DFT results

* cassiterite (tin(IV) oxide), Ga–Sb complex (Ga_Sn–Sb_Sn), charge +1, spin 1/2, about Cs symmetry, nucleus: Sn with 6 O at 2.00 to 2.18 Å, 2.18 Å from the atom with the most spin: DD-PBE0 on HSE06 geometries (remark: the isotropic part lacks core polarization) ¹¹⁹Sn isotropic hyperfine parameter 112 MHz, anisotropic ¹¹⁹Sn hyperfine coupling constant b (A∥ = a + 2b) 4.82 MHz